| Formula | System | Method | Remark | Bader charge of the reacting Ru atom at the transition state [e] | Bader charge of the reacting Mo atom at the transition state [e] | Bader charge of the reacting Cl atom at the transition state [e] |
|---|---|---|---|---|---|---|
| bare Ru(0001) | reaction MoCl5 → MoCl4* + Cl* at a full inhibitor layer of acetic acid (bound by AcOH → C2H3O2* + ½ H2; 7.6 per nm²), 1.57 nm² cell | r2SCAN+rVV10 | the inhibitors move aside, over an unknown barrier | 0.12 | 1.82 | -0.65 |